Compound & Space group & System & Theory & Remark & IP [eV] \\
\hline
ordered Cd₀.₂Hg₀.₈S₀.₂Te₀.₈ & Imm2 & (100) surface plane, slab thickness = 9.0 Å & GAM & - & 5.1 \\
lithium titanium nitride Li₂TiN₂ & P3̄m1 & (112̄0) surface plane, slab thickness = 7.6 Å & r²SCAN & - & 3.8 \\
Cs₂MnF₂Cl₄ & I4/mmm & (100) surface plane, slab thickness = 6.9 Å & HSE06 & - & 7.6 \\
SnTeS₄ & - & two-dimensional structure & HSE06 & - & 6.4 \\
W2SnS4Se2 & - & sheet & SCAN & doubtful & 5.8 \\
LaYCu2O4 & P-3m1 & (11-20) surface, 9.2 Å film & r²SCAN & - & 3.6 \\
yttrium scandium indium nitride YScInN₃ & Pmmn & (010) surface plane, slab thickness = 9.4 Å & SCAN+rVV10 & - & 4.0 \\
hexagonal Gd2O3 & P-3m1 & (11-20) surface, 3.7 Å film & HISS & - & 5.7 \\
potassium arsenide KAs₂ & C2/m & (010) surface plane, slab thickness = 10.9 Å & r2SCAN+D3(BJ)-ATM & - & 3.4 \\
Ag₂SiSe₃ & P2₁/c & (010) surface plane, slab thickness = 3.4 Å & r2SCAN+rVV10 & - & 5.7 \\
ScAsS & P4/nmm & (100) surface plane, slab thickness = 7.3 Å & HISS & - & 5.5 \\
Cs₂SiH₂F₄ & C2/m & (010) surface plane, slab thickness = 11.8 Å & WC & - & 5.4 \\
francium gold selenide FrAuSe & Cmcm & (100) surface plane, slab thickness = 7.3 Å & sX-LDA & - & 4.8 \\
ordered InP₀.₇₅As₀.₂₅ & R3m & (112̄0) surface plane, slab thickness = 6.3 Å & HSE12 & - & 5.7 \\
GaAl2P2Sb & Cm & (010) surface, 10.0 Å film & HSE06 & - & 5.7 \\
plattnerite (PbO₂) & - & (110) surface plane, slab thickness = 7.1 Å & HSEsol & - & 8.8 \\
ordered In₀.₂Ga₀.₈P₀.₄As₀.₆ & I4̄m2 & (100) surface plane, slab thickness = 8.0 Å & HISS & - & 5.7 \\
WSSe & Pmma & two-dimensional structure, thickness of 4 layers & TASK & - & 5.0 \\
barium magnesium sulfide BaMg₂S₃ & Immm & (010) surface plane, slab thickness = 5.2 Å & GGA-PBEsol & - & 5.4 \\
ordered SnSe₀.₇₅S₁.₂₅ & - & two-dimensional structure & GGA-PBEsol & doubtful & 6.2 \\
beryllium cadmium telluride BeCd₄Te₅ & Imm2 & (100) surface plane, slab thickness = 6.7 Å & GGA-PBEsol & - & 5.3 \\
SrO2 & Immm & (100) surface, 10.5 Å film & GGA-PBEsol & - & 3.2 \\
hafnium vanadium oxide HfVO₄ & C2/m & (100) surface plane, slab thickness = 6.0 Å & vdW-DF-cx & - & 4.7 \\
ScGaN2 & Cm & (010) surface, 8.4 Å film & HISS & - & 5.1 \\